HSE06 gives the (10-2) surface of CsLa(SO4)2 in P21/c (ending in O over O, O and SO, from the bulk band edges) an E_vac − E_VBM of 8.68 eV.
r2SCAN+rVV10 predicts that the (021) face of CoC4N2H4Cl2 in #65 (0.5 Cl (out of C2Cl) termination above 2 H, C2Cl0.5 (out of C2Cl) and CoN2) has a local magnetic moment of the topmost Co atoms of 2.51 Bohr magnetons.